First-principles data

At the r2SCAN level, an In atom (neighbours O at 2.04, 2.06, 2.13, 2.15 and 2.27 Å; nearest metal In at 3.17 Å; 2.32 Å from the defect) at interstitial H (charge +1; as a hydroxyl; nearest metals In at 2.3 Å, In at 2.5 Å, In at 2.6 Å, Ga at 2.6 Å and In at 3.2 Å) in a-In–Ga–Zn–O with cation ratio In:Ga:Zn = 5:1:3 (remark: not checked against measurements; a learned potential made the glass; without the cell's charged background, about 0.2 eV higher per unit of positive charge; with the core hole its sign may differ) shows an initial-state chemical shift of the In 1s binding energy from its mean in the defect-free film of 0.29 eV and an initial-state chemical shift of the In 1s XPS binding energy from the same atom's defect-free value of 0.43 eV. According to r2SCAN, silver at the Σ9 (221)[1-10] symmetric tilt grain boundary in fcc copper (one solute atom per 0.77 nm²) (remark: not checked against measurements) has a solute energy at the most stable free-surface site on either side of the fracture, relative to substitutional solution in bulk Cu (negative = segregates) of -0.76 eV. At the r2SCAN level, a Zn atom (bonded to 5 O; 3.50 Å from the defect) at an O vacancy holding two H (charge 0; as two H on metals; the missing O was bonded to 1 In, 1 Ga and 2 Zn; nearest metals Ga at 1.8 Å, Zn at 1.8 Å, Zn at 2.5 Å, In at 2.9 Å and Zn at 3.5 Å) in a-In–Ga–Zn–O with cation ratio In:Ga:Zn = 1:3:6 (remark: not checked against measurements; a learned potential made the glass; includes a lasting rearrangement of the glass; with the core hole its sign may differ) shows an initial-state chemical shift of the Zn 1s binding energy from its mean in the defect-free film of 0.03 eV and an initial-state chemical shift of the Zn 1s XPS binding energy from the same atom's defect-free value of -0.07 eV. According to rev-vdW-DF2//r²SCAN+rVV10, bis(2,4-dimethylpentadienyl)ruthenium adsorbed on a full inhibitor layer of (dimethylamino)trimethylsilane (bound by SiMe3(NMe2) → SiC5H14N* + ½ H2; 1.9 per nm²) on bare (0001) face of ruthenium (1.57 nm² cell) (remark: not checked against measurements) has a molecular ΔE_ads (negative for binding) of -0.15 eV. At the r2SCAN level, the (-201) twin plane in monoclinic HfO2 (remark: not checked against measurements) shows a W_sep of 2.08 J/m². According to r²SCAN-D4/SMD//B3LYP-D4, the aqueous cleavage of the B-O bond of [B(OH)F2-OSiH3]⁻ (a cluster model of borosilicate glass) by water (helped by H3PO4) (3 further explicit waters, etchant at 1 mol/L, dissociative path) (remark: this method missed its lab check) has a ΔG‡(25 °C, largest rise from reactants or any earlier minimum) of 64.5 kJ mol⁻¹ and a log10 of the reaction rate per bond in 1/s from the Eyring equation at 25 °C with 1 M etchant of 1.5. At the detailed balance with unit sticking on RPBE//rev-vdW-DF2 level, CH3I/Co(0001) (remark: the same calculation in rev-vdW-DF2 missed its lab check on binding energies) shows a log10(k_des/s⁻¹) at 200 °C of 13.8, a log10(k_des/s⁻¹) at 300 °C of 13.9 and a log10(k_des/s⁻¹) at 400 °C of 14.0. At the r²SCAN on HSE06 geometries level, the carbon–vacancy complex (C_Si–V_O) in quartz (SiO2) (No. 154) (charge +1, spin 1/2, about C1 symmetry, nucleus: O with 1 C at 1.27 Å and 1 Si at 1.70 Å, 3.95 Å from the atom with the most spin) (remark: this charge is never the stable one; in a test radical the isotropic part was over 25% off the all-electron value) shows an a_iso(¹⁷O) of -4.97 MHz and an anisotropic ¹⁷O hyperfine coupling constant b (A∥ = a + 2b) of -1.00 MHz. At the ωB97X-D3(BJ) level, the gas-phase oxidative addition Rh(acac) + CH3OH → RhH(CH3O)(acac) (acac: acetylacetonate) (remark: a ground state's spin is unsure) shows an entropy of activation along the spin-triplet route from free reactants at 298 K (1 bar standard state) of -154.5 J/(mol K) and a vibrational zero-point energy of the triplet transition state relative to that of the isolated reactants of -10.1 kJ mol⁻¹. At the LAK level, hexagonal LuNi4B (No. 191) (r2SCAN structure) shows a ballistic conductance per unit area across the (0001) plane of 0.660 ×10¹⁵ S/m², a ballistic conductance per unit area across the (10-10) plane of 0.364 ×10¹⁵ S/m², a ballistic conductance per unit area across the (11-20) plane of 0.368 ×10¹⁵ S/m² and a ballistic conductance per unit area across the (10-11) plane of 0.509 ×10¹⁵ S/m². At the HSE06 level, interstitial C in beta-Si3N4 (P63/m) (in its lowest form at each charge) (remark: the supercell may bias an open shell's anisotropy; not checked against measurements) shows a formation energy relative to the unstrained crystal at -1.5% hydrostatic volume strain, defect charge 0 of 122 meV, a formation energy relative to the unstrained crystal at +1.5% hydrostatic volume strain, defect charge 0 of -121 meV, a formation enthalpy change of the defect in charge state 0 with -2% equibiaxial strain in the (001) plane of 256 meV, a formation enthalpy change of the defect in charge state 0 with +2% equibiaxial strain in the (001) plane of -245 meV, a strain-induced shift in formation energy for the lowest-energy defect orientation, uniaxial stress along [100], -1% strain, q = 0 of -18 meV and a strain-induced shift in formation energy for the lowest-energy defect orientation, uniaxial stress along [100], +1% strain, q = 0 of -86 meV. At the r²SCAN-D4//ωB97X-D3(BJ) level, the gas-phase dissociative ionization e⁻ + SnCl2(NEt2) → SnCl(NEt2)⁺ + Cl + 2 e⁻ (remark: not checked against measurements) shows a thermochemical threshold at 0 K of 9.93 eV. At the r2SCAN level, C migration by the interstitial mechanism in Ti (P63/mmc) (remark: this method missed its lab check on diffusivities) shows a diffusion barrier in the (001) plane without zero-point correction of 1.98 eV and a migration energy Em within the (001) plane including zero-point energy of 1.95 eV. According to r²SCAN+rVV10, tricarbonyl(trimethylenemethane)ruthenium adsorbed on a full inhibitor layer of trichloro(propyl)silane (bound by Si(nPr)Cl3 → SiC3H7Cl2* + Cl*; 1.7 per nm²) on clean TiN(100) (1.78 nm² cell) (remark: not checked against measurements) has a molecular ΔE_ads (negative for binding) of -1.15 eV. According to ωB97X-D3(BJ), gaseous SiH3(OMe)⁺ (doublet, cation of: methoxysilane) has a Si(center)–H(ligand) distance of 1.474 Å, a d(Si–O) of 1.786 Å, a smallest angle between two Si–H bonds at the same Si atom of 116 deg, a largest ∠H–Si–H of 117 deg, a min ∠H-Si-O of 99 deg and a largest H–Si–O bond angle of 105 deg. At the r2SCAN level, an O atom (bonded to 4 Ga; 2.77 Å from the defect) at interstitial H (charge -1; as a hydroxyl; nearest metals Ga at 2.5 Å, Ga at 2.5 Å, Ga at 2.6 Å, Ga at 2.7 Å and Ga at 2.7 Å) in amorphous-phase Ga2O3 (remark: such values missed their lab check; a learned potential made the glass; metals trap two of the electrons, and in HSE06 such forms are almost never as stable as charge +1; includes a lasting rearrangement of the glass) shows a ¹⁷O C_Q of -4.26 MHz and an EFG asymmetry parameter η of 0.71. At the B2GP-PLYP-D3(BJ)//ωB97X-D3(BJ) level, the gas-phase dissociative ionization e⁻ + BN → N⁺ + B + 2 e⁻ (parent molecule: boron mononitride) (remark: not checked against measurements) shows a thermochemical threshold at 0 K of 18.98 eV. According to r²SCAN+rVV10, individual Au atom on a free-standing 1H-MoS2 monolayer in which O occupies one S site of the upper S plane (at the transition state for passing through) has an energy cost of deforming the sheet of 7.59 eV. At the r²SCAN+rVV10 level, the polar Pca2₁ phase of HfO2 with 75 cat.% Zr (stress-free, one quasi-random Zr24Hf8O64 cell) shows a crystal density of 7.148 g cm⁻³ and an effective frequency of the polar phonons of 309 1/cm. At the PBEsol (partly with r²SCAN force constants) + T-matrix and Boltzmann transport level, a substitutional Mn impurity in diamond (carbon) (-1 charge state, 1 × 10²⁰ defects per cm³, at 300 K within the relaxation time approximation, excluding scattering by free carriers) (remark: the same calculation in r2SCAN missed its lab check on dopants that give free carriers; from a small supercell, whose images affect the defect strongly) shows a phonon frequency at 50% cumulative lattice thermal conductivity of 5.5 THz and a phonon mean free path ℓ at which the normalised accumulated κ is 50% of 860 nm. At the LAK on r²SCAN geometries level, an In atom (bonded to 6 O; to 5 O without the defect; 3.95 Å from the defect) at an O vacancy (charge +2; the missing O was bonded to 1 In, 1 Ga and 1 Zn; nearest metals Ga at 2.1 Å, Zn at 2.1 Å, In at 2.5 Å, Ga at 3.0 Å and Zn at 3.4 Å) in amorphous-phase InGaZnO4 (remark: such values missed their lab check, which had only other elements; a learned potential made the glass) shows a C_Q(¹¹⁵In) of -216 MHz. According to ωB97M(2)//PBE0-D3(BJ), the gas-phase reaction Sb(NEtMe)3 → Sb(NHMe)(NEtMe)2 + C2H4 (remark: not checked against measurements) has an enthalpy of activation at 298 K (one step) of 261.3 kJ mol⁻¹. According to r2SCAN, an O atom (bonded to 2 In and 1 Ga; to 3 In and 1 Ga without the defect; 3.72 Å from the defect) at an O vacancy (charge +2; the missing O was bonded to 3 In and 1 Zn; nearest metals Zn at 2.1 Å, In at 2.2 Å, In at 2.8 Å, In at 2.9 Å and Ga at 3.1 Å) in a-In–Ga–Zn–O with cation ratio In:Ga:Zn = 2:1:1 (remark: such values missed their lab check; a learned potential made the glass; includes a lasting rearrangement of the glass) has a ¹⁷O C_Q of 4.05 MHz and an EFG asymmetry parameter η of 0.80. According to r²SCAN ΔSCF on HSE06 geometries, an O atom (bonded to 2 Si at 1.63 to 1.64 Å with an angle of 141°; 0.4 Å into the Si from the interface) in a stack of SiO2 on Si(001) under 1.5% biaxial compression (remark: atoms' shifts narrowly missed their lab check; one small model of the interface; includes this model's interface dipole) has a ΔBE(O 1s) vs. the amorphous SiO2 interior mean of -1.46 eV. At the harmonic transition-state theory on RPBE//rev-vdW-DF2 level, SiI2CH3(a) → SiICH3(a) + I(a) on the Si-terminated (10-12) face of TaSi2 shows a log10(kf/s⁻¹) at 200 °C of 11.3, a log10(kf/s⁻¹) at 300 °C of 11.6 and a log10(kf/s⁻¹) at 400 °C of 11.8. At the PBE0-D3(BJ)//ωB97X-D3(BJ) level, gaseous Mo(PF3)2⁺ (sextet, cation of: bis(trifluorophosphine)molybdenum) (remark: the doublet is spin-contaminated, so the true gap may differ much; a ground state's spin is unsure) shows a doublet energy relative to the sextet without ZPE or thermal corrections of 0.70 eV. According to PBE0-D3(BJ)/SMD//B3LYP-D4, Si(CH3)2F–OSiH3 + OH⁻(aq) (Si–O cleavage, low-k SiCOH cluster model) (3 further explicit waters, etchant at 1 mol/L, associative path) (remark: this method missed its lab check; the change with temperature is unreliable) has a log10 of the reaction rate per bond in 1/s from the Eyring equation at 80 °C with 1 M etchant of 3.3. At the harmonic transition-state theory on optB88-vdW//rev-vdW-DF2 level, CH3O(a) → CH3(a) + O(a) on the Si-terminated (110) face of Mo3Si (remark: the same calculation in rev-vdW-DF2 missed its lab check on barriers) shows a log10(kf/s⁻¹) at 200 °C of -2.7, a log10(kf/s⁻¹) at 300 °C of 0.1, a log10(kf/s⁻¹) at 400 °C of 2.1 and a log10 kb (s⁻¹ per site, unit coverages) at 300 °C of -6.6. At the r²SCAN-D4//ωB97X-D3(BJ) level, the gas-phase reaction MoOCl4 + SiH(OSiH3)3 → MoH(OSi(OSiH3)3)Cl4 (second reactant: a molecular model of a hydride; surface modeled: silica) (remark: not checked against measurements) shows an enthalpy barrier at 298 K with respect to the free reactants on the singlet potential energy surface of 86.4 kJ mol⁻¹. At the r2SCAN level, an excess nitrogen atom in a-TaN (in one cell, at the most stable site, with nearby atoms Ta 2.14, Ta 2.18, Ta 2.18, Ta 2.21, Ta 2.22, Ta 2.39 Å away) (remark: a learned potential made the glass) shows a nitrogen vibrational wavenumber in the fixed host (lowest of three modes) of 452 1/cm, a middle of the three N normal-mode frequencies in a rigid host of 568 1/cm and a ν_max of the three N modes (host fixed) of 598 1/cm. According to r²SCAN+rVV10, a full inhibitor layer of butanal (bound by butanal → C4H8O*) on amorphous MoO3 with 4.1 OH per nm² (a model of molybdenum's native oxide) (1.46 nm² cell, 4.8 molecules per nm²) (remark: one patch of a glass that a learned potential made; some protons have moved; this layer may not form) has a slab E_HOMO (vacuum level = 0) of -6.29 eV and a lowest unoccupied level of the slab relative to vacuum of -4.36 eV. According to one-shot HSE06 on r²SCAN+rVV10 orbitals and geometries, an unsupported 5-cation-layer (101) slab cleaved from ferroelectric o-Hf0.5Zr0.5O2 (Pca21) (polar axis c, Hf and Zr in alternate planes, bare) (remark: this method missed its lab check; it may have no barrier to the lower form; only metastable; the k-mesh can miss a band edge) has an ionisation potential from the bulk valence band maximum at the positively polarised face of 6.99 eV and a depth of the bulk valence band maximum below the vacuum level of the negative polar face of 8.02 eV.